Calculations on an O atom (neighbours Zn at 1.95 Å (which has 4 O), In at 2.18 Å (5 O), In at 2.21 Å (4 O), In at 2.26 Å (5 O); 3.16 Å from the defect) at an O vacancy (charge +1; the missing O was bonded to 2 In and 1 Zn; nearest metals In at 1.9 Å, In at 2.2 Å, Zn at 2.5 Å, Ga at 3.4 Å and Ga at 3.6 Å) in InGaZnO4 (amorphous) with LAK on r2SCAN geometries (remark: not checked against measurements; a learned potential made the glass; this form is never the stable one in HSE06) yield a ¹⁷O a_iso of -36.5 MHz, a ¹⁷O hyperfine coupling Axx (smallest-magnitude principal value) of -29.4 MHz, a principal ¹⁷O hyperfine coupling constant of intermediate magnitude of -29.6 MHz and a principal ¹⁷O HFCC (largest in magnitude) of -50.5 MHz.
With r2SCAN, we obtain for an O atom (neighbours Ga at 1.89 Å (which has 5 O), Ga at 2.04 Å (6 O), Ga at 2.08 Å (5 O), In at 2.09 Å (5 O); 2.72 Å from the defect) at an O vacancy (charge +1; the missing O was bonded to 2 In and 2 Ga; nearest metals Ga at 2.1 Å, In at 2.2 Å, In at 2.2 Å, Ga at 2.6 Å and Ga at 3.1 Å) in amorphous indium gallium oxide with an atomic In:Ga ratio of 1:5 (remark: not checked against measurements; a learned potential made the glass; this form is never the stable one in HSE06) a ¹⁷O a_iso of -55.6 MHz, a ¹⁷O hyperfine coupling Axx (smallest-magnitude principal value) of -44.5 MHz, a principal ¹⁷O hyperfine coupling constant of intermediate magnitude of -45.0 MHz and a principal ¹⁷O HFCC (largest in magnitude) of -77.3 MHz.
Calculations on an O atom (neighbours Zn at 2.05 Å (which has 4 O), In at 2.14 Å (3 O), In at 2.20 Å (6 O), In at 2.36 Å (6 O); 4.83 Å from the defect) at an O vacancy holding one H (charge 0; as H on metal; the missing O was bonded to 4 Zn; nearest metals Zn at 1.7 Å, Zn at 1.8 Å, Zn at 2.3 Å, Zn at 3.2 Å and Zn at 3.4 Å) in amorphous indium zinc oxide with an atomic In:Zn ratio of 1:2 with r2SCAN (remark: not checked against measurements; a learned potential made the glass; this form is never the stable one in HSE06) yield a ¹⁷O a_iso of -43.0 MHz, a ¹⁷O hyperfine coupling Axx (smallest-magnitude principal value) of -28.1 MHz, a principal ¹⁷O hyperfine coupling constant of intermediate magnitude of -28.5 MHz and a principal ¹⁷O HFCC (largest in magnitude) of -72.4 MHz.
Calculations on an O atom (neighbours Ga at 1.83 Å (which has 4 O), Ga at 1.84 Å (3 O), Zn at 2.07 Å (5 O); 3.01 Å from the defect) at an O vacancy (charge +1; the missing O was bonded to 3 Ga; nearest metals Ga at 1.8 Å, Ga at 1.8 Å, Ga at 2.6 Å, Ga at 3.5 Å and Ga at 3.5 Å) in amorphous Ga-Zn oxide (Ga:Zn = 2:1) with r2SCAN (remark: not checked against measurements; a learned potential made the glass; this form is never the stable one in HSE06) yield a ¹⁷O a_iso of -52.4 MHz, a ¹⁷O hyperfine coupling Axx (smallest-magnitude principal value) of -41.0 MHz, a principal ¹⁷O hyperfine coupling constant of intermediate magnitude of -41.4 MHz and a principal ¹⁷O HFCC (largest in magnitude) of -74.7 MHz.
With HSE06 on r2SCAN geometries, we obtain for an O atom (neighbours Zn at 1.91 Å (which has 4 O), Zn at 1.92 Å (3 O), Zn at 2.12 Å (5 O), Zn at 2.15 Å (5 O); 3.43 Å from the defect) at an O vacancy (charge +1; the missing O was bonded to 1 In and 3 Zn; nearest metals Zn at 1.9 Å, Zn at 2.0 Å, Zn at 2.4 Å, In at 2.6 Å and Zn at 3.1 Å) in amorphous indium zinc oxide with an atomic In:Zn ratio of 1:3 (remark: not checked against measurements; a learned potential made the glass; it may ionize in a larger cell; this form is never the stable one in HSE06) a ¹⁷O a_iso of -21.7 MHz, a ¹⁷O hyperfine coupling Axx (smallest-magnitude principal value) of -15.8 MHz, a principal ¹⁷O hyperfine coupling constant of intermediate magnitude of -16.1 MHz and a principal ¹⁷O HFCC (largest in magnitude) of -33.2 MHz.
Calculations on an O atom (neighbours Ga at 1.83 Å (which has 4 O), Zn at 1.88 Å (3 O), Zn at 2.02 Å (4 O); 2.81 Å from the defect) at an O vacancy (charge +1; the missing O was bonded to 2 Ga and 1 Zn; nearest metals Zn at 1.5 Å, Ga at 1.8 Å, Ga at 3.0 Å, Ga at 3.1 Å and Ga at 3.3 Å) in amorphous gallium zinc oxide with an atomic Ga:Zn ratio of 1:1 with HSE06 on r2SCAN geometries (remark: not checked against measurements; a learned potential made the glass; this form is never the stable one in HSE06) yield a ¹⁷O a_iso of -88.0 MHz, a ¹⁷O hyperfine coupling Axx (smallest-magnitude principal value) of -70.0 MHz, a principal ¹⁷O hyperfine coupling constant of intermediate magnitude of -70.0 MHz and a principal ¹⁷O HFCC (largest in magnitude) of -124 MHz.
Calculations on an O atom (neighbours Ga at 1.88 Å (which has 4 O), Zn at 1.95 Å (3 O), Zn at 2.10 Å (5 O), In at 2.14 Å (5 O); 2.62 Å from the defect) at an O vacancy (charge +1; the missing O was bonded to 1 In, 1 Ga and 2 Zn; nearest metals Zn at 1.8 Å, Zn at 1.8 Å, In at 2.6 Å, Ga at 2.9 Å and Zn at 3.5 Å) in amorphous multicomponent oxide with In, Ga and Zn cations in a mole ratio of 5:1:6 with r2SCAN (remark: not checked against measurements; a learned potential made the glass; it may ionize in a larger cell; this form is never the stable one in HSE06) yield a ¹⁷O a_iso of -54.2 MHz, a ¹⁷O hyperfine coupling Axx (smallest-magnitude principal value) of -46.5 MHz, a principal ¹⁷O hyperfine coupling constant of intermediate magnitude of -46.8 MHz and a principal ¹⁷O HFCC (largest in magnitude) of -69.2 MHz.
With HSE06 on r2SCAN geometries, we obtain for an O atom (neighbours Ga at 1.78 Å (which has 3 O), Zn at 1.93 Å (4 O), Zn at 1.99 Å (4 O); 2.95 Å from the defect) at an O vacancy (charge +1; the missing O was bonded to 2 Ga and 1 Zn; nearest metals Ga at 1.7 Å, Ga at 1.7 Å, Zn at 2.2 Å, Zn at 2.7 Å and Zn at 3.6 Å) in amorphous gallium zinc oxide with an atomic Ga:Zn ratio of 1:2 (remark: not checked against measurements; a learned potential made the glass; this form is never the stable one in HSE06) a ¹⁷O a_iso of -19.1 MHz, a ¹⁷O hyperfine coupling Axx (smallest-magnitude principal value) of -7.5 MHz, a principal ¹⁷O hyperfine coupling constant of intermediate magnitude of -7.9 MHz and a principal ¹⁷O HFCC (largest in magnitude) of -41.8 MHz.
Calculations on an O atom (neighbours Zn at 1.95 Å (which has 4 O), In at 2.15 Å (6 O), In at 2.22 Å (4 O), In at 2.23 Å (6 O); 3.39 Å from the defect) at an O vacancy (charge +1; the missing O was bonded to 4 In; nearest metals In at 2.0 Å, In at 2.3 Å, In at 2.4 Å, In at 2.8 Å and Zn at 3.7 Å) in amorphous indium zinc oxide with an atomic In:Zn ratio of 2:1 with HSE06 on r2SCAN geometries (remark: not checked against measurements; a learned potential made the glass; the structure isn't a minimum in HSE06; it may ionize in a larger cell; this form is never the stable one in HSE06) yield a ¹⁷O a_iso of -31.7 MHz, a ¹⁷O hyperfine coupling Axx (smallest-magnitude principal value) of -24.1 MHz, a principal ¹⁷O hyperfine coupling constant of intermediate magnitude of -24.2 MHz and a principal ¹⁷O HFCC (largest in magnitude) of -46.9 MHz.
With r2SCAN, we obtain for an O atom (neighbours Ga at 1.86 Å (which has 5 O), Ga at 1.96 Å (5 O), Zn at 2.00 Å (5 O); 2.21 Å from the defect) at an O vacancy holding one H (charge 0; as H on metal; the missing O was bonded to 2 Ga; nearest metals Ga at 1.8 Å, Ga at 2.5 Å, Zn at 2.7 Å, Ga at 2.8 Å and Zn at 3.0 Å) in amorphous multicomponent oxide with In, Ga and Zn cations in a mole ratio of 1:4:1 (remark: not checked against measurements; a learned potential made the glass; this form is never the stable one in HSE06) a ¹⁷O a_iso of -74.0 MHz, a ¹⁷O hyperfine coupling Axx (smallest-magnitude principal value) of -49.0 MHz, a principal ¹⁷O hyperfine coupling constant of intermediate magnitude of -50.0 MHz and a principal ¹⁷O HFCC (largest in magnitude) of -121 MHz.
With r2SCAN, we obtain for an O atom (neighbours Zn at 1.97 Å (which has 3 O), Zn at 2.03 Å (4 O), In at 2.13 Å (5 O), In at 2.22 Å (6 O); 2.93 Å from the defect) at an O vacancy (charge +1; the missing O was bonded to 1 In and 2 Zn; nearest metals Zn at 1.7 Å, Zn at 1.9 Å, In at 2.1 Å, Zn at 3.4 Å and Zn at 3.5 Å) in amorphous indium zinc oxide with an atomic In:Zn ratio of 1:1 (remark: not checked against measurements; a learned potential made the glass; this form is never the stable one in HSE06) a ¹⁷O a_iso of -25.1 MHz, a ¹⁷O hyperfine coupling Axx (smallest-magnitude principal value) of -17.0 MHz, a principal ¹⁷O hyperfine coupling constant of intermediate magnitude of -17.2 MHz and a principal ¹⁷O HFCC (largest in magnitude) of -41.1 MHz.
With HSE06 on r2SCAN geometries, we obtain for an O atom (neighbours Ga at 2.11 Å (which has 5 O), In at 2.16 Å (6 O), In at 2.17 Å (6 O), In at 2.28 Å (4 O); 3.07 Å from the defect) at an O vacancy (charge +1; the missing O was bonded to 4 In; nearest metals In at 2.1 Å, In at 2.2 Å, In at 2.6 Å, In at 2.6 Å and In at 3.7 Å) in amorphous multicomponent oxide with In, Ga and Zn cations in a mole ratio of 3:1:1 (remark: not checked against measurements; a learned potential made the glass; the structure isn't a minimum in HSE06; it may ionize in a larger cell; this form is never the stable one in HSE06) a ¹⁷O a_iso of -64.5 MHz, a ¹⁷O hyperfine coupling Axx (smallest-magnitude principal value) of -55.7 MHz, a principal ¹⁷O hyperfine coupling constant of intermediate magnitude of -56.2 MHz and a principal ¹⁷O HFCC (largest in magnitude) of -81.5 MHz.